H2 O1 (Cmc21) was studied in r2SCAN+rVV10, where its me* (DOS) equals 0.60 m_e, its effective density of states in the conduction band at 300 K equals 1.2e+19 cm^-3, its energy separation to the next conduction band equals 2.62 eV, its effective mass of a hole (m*h) equals 14 m_e, its valence-band density-of-states effective mass equals 20 m_e and its effective density of states in the valence band at 300 K equals 2.2e+21 cm^-3.
C12H14CuO7P2 (C2/c) was studied in r2SCAN+rVV10, where its electron effective mass along c equals 23 m_e.
Bi1 Pt1 Te1 (P3m1) was studied in r2SCAN+rVV10, where its absorptive part ε2 of the interband dielectric function averaged from 800 to 2500 nm equals 25.
Within r2SCAN, Al6 Ga12 V1 (R-3) is found to have an interband ε2 at 3 eV of 22 and an interband ε2 at 5 eV of 4.4.
Au1 Cl1 Te1 (P21/c) was studied in r2SCAN+rVV10, where its mean Au Bader volume equals 22.6 Å3, its mean Te Bader volume equals 29.9 Å3 and its mean Cl Bader volume equals 28.2 Å3.
Within r2SCAN, Cu9 Sc2 Zr1 (R-3m) is found to have an interband ε2 at 3 eV of 10 and an interband ε2 at 5 eV of 6.8.
Co1 La1 Mg1 (Cmcm) was studied in r2SCAN, where its net magnetic moment μ equals 0.00 μB per atom.
Rb2CuMnSe4 (Fddd) was studied in r2SCAN+rVV10, where its me* (DOS) equals 1.4 m_e, its effective density of states in the conduction band at 300 K equals 4.1e+19 cm^-3, its gap to the next-higher conduction band in the same spin channel equals 0.00 eV, its separation between the spin-up and spin-down conduction band minima equals 1.36 eV, its effective mass of a hole (m*h) equals 1.5 m_e and its valence-band density-of-states effective mass equals 3.5 m_e.